When triclinic Fe1 Na1 O8 P2 [P$\bar{1}$] is calculated with r2SCAN+U, the average electron effective mass is 27.00 m₀.
When triclinic C$_{12}$H$_{16}$N$_2$O$_4$ [P$\bar{1}$] is calculated with r2SCAN+rVV10, the average electron effective mass is 19.00 m₀.
We ran r2SCAN+U on monoclinic Li3 Ni4 O8 [C2/m] and found that its average electron effective mass is 2.80 m₀.
We ran DFT-r2SCAN on rhombohedral Co1 H6 Sm1 [R$\bar{3}$m] and found that its average electron effective mass is 0.67 m₀.
When Ti2PdPtSn2 [Pm] is calculated with DFT-r2SCAN, the average electron effective mass is 1.30 m₀.
We ran r2SCAN+rVV10 on monoclinic O6 Pb3 W1 [P2$_1$/c] and found that its average electron effective mass is 1.70 m₀.
We ran DFT-r2SCAN on tetragonal Ag1 Cs2 F7 Zn2 [I4/mmm] and found that its average electron effective mass is 0.63 m₀.
We ran DFT-r2SCAN on monoclinic Cr1 La2 S6 Sc1 [P2$_1$/c] and found that its average electron effective mass is 0.99 m₀.